Within GFN1-xTB (tight binding), CSi$_{3}$ [R3m, No. 160] ((0001) in-plane biaxial strain of +2.4%) is found to have a strain-induced change in total energy of 11.09 meV per atom and an average in-plane normal stress (+ tensile, − compressive) of 4.600 GPa.
MgCd$_{2}$SeTe$_{2}$ [P3m1, No. 156] (-2.4% uniaxial deformation along [1-100]) was studied in PET-OMat-S (machine-learned potential), where its strain-induced change in total energy equals 2.402 meV per atom and its stress along the uniaxial loading direction (positive for tension) equals -0.943 GPa.
chalcopyrite silver gallium sulfide ((001) in-plane biaxial strain of +2%) was studied in PET-OMAD-S (machine-learned potential), where its strain-induced change in total energy equals 3.191 meV per atom and its average in-plane normal stress (+ tensile, − compressive) equals 1.087 GPa.
Within PET-OMat-S (machine-learned potential), SbTe$_{4}$ [P4/mcc, No. 124] ((001) in-plane biaxial strain of +1.6%) is found to have a strain-induced change in total energy of 3.659 meV per atom and an average in-plane normal stress (+ tensile, − compressive) of 0.941 GPa.
TiCoNiSi6 [P3m1] (-2% uniaxial strain along [1-100]) was studied in SevenNet-0 (machine-learned potential), where its strain-induced change in total energy equals 1.547 meV per atom and its stress along the uniaxial loading direction (positive for tension) equals -1.727 GPa.
Within GGA-PBEsol, Ge$_{5}$SSe$_{2}$Te$_{2}$ [Cm, No. 8] ((001) in-plane biaxial strain of -4.5%) is found to have a strain-induced change in total energy of 21.00 meV per atom and an average in-plane normal stress (+ tensile, − compressive) of -3.445 GPa.
Cu2ZnSnS4 [I-4] (-2% uniaxial strain along [001]) was studied in GGA-PBEsol, where its strain-induced change in total energy equals 1.286 meV per atom and its stress along the uniaxial loading direction (positive for tension) equals -1.003 GPa.
Ba2SrTi3O9 [Pm] (-1.2% biaxial strain in the (001) plane) was studied in rigid-ion Morse (force field) (remark: doubtful), where its strain-induced change in total energy equals 2.692 meV per atom and its average in-plane normal stress (+ tensile, − compressive) equals -2.879 GPa.